DFT results

Crystal; Case; Method; Remark; Bader charge on Hf in the core-hole state, including the charge of the hole [e]
fluorinated (-111) surface of monoclinic HfO2 with 18.3 F atoms per nm²; "surface Hf atom (bonded to 3 O and 4 F, and to C of the adsorbate; 2.2 Å below the adsorbate-free surface's top heavy atom) beside intact adsorbed AlEt3, coverage 0.76 per nm²"; r2SCAN on r2SCAN+rVV10 geometries; "the surface is metastable, as it has a lower form; partly dissociated, with a bond stretched by over 18%; a bond of the surface opens; less sure, as electrons probably drifted into a level that the hole pulls down"; 2.67